interstitial H near the SiO2/Si0.75Ge0.25(110) interface, with Si0.75Ge0.25 strained to match Si, 2.2 Å deep in Si0.75Ge0.25 from interface 1, bonded to 2 Si in the +1 charge state and to 1 Si in the -1 state | r²SCAN (remark: one site in one model; shallow levels aren't counted) | equilibrium charge state with E_F = E_VBM of Si0.75Ge0.25: 1 e | stable charge state for the Fermi level at the Si0.75Ge0.25 conduction band minimum: -1 e
V_Si near the interface of a pseudomorphic Si0.75Ge0.25 epilayer on Si(001), 3.4 Å on the silicon side of interface no. 1 | r²SCAN (remark: one site in one model; shallow levels aren't counted; a nearby site is lower; a lower state of another sort isn't counted) | equilibrium charge state with E_F = E_VBM of Si0.75Ge0.25: 0.00 e | stable charge state for the Fermi level at the Si0.75Ge0.25 conduction band minimum: -2 e